compound & symmetry & method & remark & net magnetic moment [μB/atom] \\
\hline
MgW6O12 & R-3 & r2SCAN & - & 0.00 \\
WRe2C2 (tungsten rhenium carbide) & P6_3/mmc, no. 194 & r2SCAN & - & 0.00 \\
SiOSe3 & P31 & r2SCAN+rVV10 & - & 0.00 \\
CsAgThTe3 (cesium silver thorium telluride) & Cmcm, no. 63 & r2SCAN & - & 0.00 \\
intermetallic ReCo3Al4 & R-3m, no. 166 & r2SCAN & - & 0.00 \\
NaPd2GaSe4 (sodium palladium gallium selenide) & Pmmn, no. 59 & HSE06 & - & 0.00 \\
In15BAs16 & I-43m, no. 217 & HSEsol & - & 0.00 \\
Ba16HgPt7O24 (barium mercury platinum oxide) & Amm2, no. 38 & HSE06 & - & 0.00 \\
zinc titanium nitride & P3m1, no. 156 & r2SCAN & - & 0.00 \\
Cu3ZnInSnO6 & P6_322, no. 182 & HSE06 & - & 0.00 \\
GaP2O2N3 & Pbam, no. 55 & r2SCAN & - & 0.00 \\
LaBiOS2 & R-3m, no. 166 & r2SCAN+rVV10 & - & 0.00 \\
intermetallic MgCu4Sn & F-43m, no. 216 & r2SCAN & - & 0.00 \\
intermetallic IrPt & C2/m, no. 12 & r2SCAN & - & 0.00 \\
Ta2CS & P3m1 & r2SCAN & - & 0.00 \\
ScSe3 (scandium selenide) & P2_1/m, no. 11 & rev-vdW-DF2 & - & 0.00 \\
Mg3Ir8Ge4 (magnesium iridium germanide) & Pm-3m, no. 221 & r2SCAN & - & 0.00 \\
Sr2ScTaSi2O10 & P-1, no. 2 & HSE06 & - & 0.00 \\
Na2O2 & P-62m & r2SCAN & - & 0.00 \\
neodymium orthotantalate & P2_1/c, no. 14 & r2SCAN & 4f moments left out & 0.00 \\
Ba2PdGa & P21/m & r2SCAN & - & 0.00 \\
WMoO6 & Pnma & HSE06 & - & 0.00 \\
CoNiAlSi2 & P3m1 & r2SCAN & - & 0.00 \\
Ca2CoNi3Si4 (calcium cobalt nickel silicide) & P-4m2, no. 115 & r2SCAN & the magnetic order is undecided & 0.10 \\
β-indium(II) selenide & - & vdW-DF3-opt2 & - & 0.00 \\
CsSc16Hf12B6S24 & P-6m2, no. 187 & r2SCAN+rVV10 & - & 0.00 \\
WRe16OsAs42 (tungsten rhenium osmium arsenide) & Cm, no. 8 & r2SCAN+rVV10 & - & 0.00 \\
Hf2Ta4Rh5Ir2Sb7 & P1, no. 1 & r2SCAN & - & 0.00 \\
Ba3Lu2O6 (barium lutetium oxide) & I4/mmm, no. 139 & r2SCAN & - & 0.00 \\
Ti3Al2N2 (titanium aluminum nitride) & R-3m, no. 166 & r2SCAN+rVV10 & the magnetic order is undecided & 0.09 \\
Cu4SnS4 (copper tin sulfide) & Pnma, no. 62 & r2SCAN & - & 0.00 \\
intermetallic TmLu3Al8 & P3m1, no. 156 & r2SCAN & 4f moments left out & 0.00 \\